Calculated properties

the gas-phase dissociative electron attachment e⁻ + TeHEt → TeH⁻ + C2H5 was studied in r2SCAN-D4//ωB97X-D3(BJ) (remark: not checked against measurements), where its thermochemical threshold energy at 0 K equals -0.06 eV.
Within CCSD(T)//ωB97X-D3(BJ), the gas-phase dissociative ionization e⁻ + CF2=CH → CF2⁺ + CH + 2 e⁻ (parent molecule: 2,2-difluorovinyl radical) (remark: not checked against measurements) is found to have a thermochemical threshold energy at 0 K of 16.19 eV.
Within r2SCAN-D4//ωB97X-D3(BJ), the gas-phase ion-pair formation e⁻ + Ge(SiMe3)Cl3 → Ge(SiMe3)Cl2⁺ + Cl⁻ + e⁻ (remark: not checked against measurements) is found to have a thermochemical threshold energy at 0 K of 7.27 eV.
the gas-phase dissociative electron attachment e⁻ + Mo(CO)(CNMe) → Mo(CO) + CNMe⁻ (as loosely held pieces) (CNMe: methyl isocyanide) was studied in CCSD(T)//ωB97X-D3(BJ) (remark: not checked against measurements; some of this molecule's thresholds have a large triples correction; a ground state's spin is unsure), where its thermochemical threshold energy at 0 K equals 1.95 eV.
Within ωB97M-V//ωB97X-D3(BJ), the gas-phase dissociative ionization e⁻ + S3 → S2⁺ + S + 2 e⁻ (parent molecule: trisulfur) (remark: not checked against measurements) is found to have a thermochemical threshold energy at 0 K of 11.85 eV.
Within B2GP-PLYP-D3(BJ)//ωB97X-D3(BJ), the gas-phase dissociative electron attachment e⁻ + BF3(NCMe) → BF3⁻ + MeCN (NCMe: acetonitrile) (remark: not checked against measurements) is found to have a thermochemical threshold energy at 0 K of 0.89 eV.
the reaction HfCl4(AsH3)(g) + e⁻ → HfCl3(AsH3)⁺(g) + Cl(g) + 2e⁻ was studied in PBE0-D3(BJ)//ωB97X-D3(BJ) (remark: not checked against measurements), where its thermochemical threshold energy at 0 K equals 11.18 eV.
Within r2SCAN-D4//ωB97X-D3(BJ), the gas-phase dissociative ionization e⁻ + SiMe3Br → SiMe2Br + CH3⁺ + 2 e⁻ (remark: not checked against measurements) is found to have a thermochemical threshold energy at 0 K of 13.75 eV.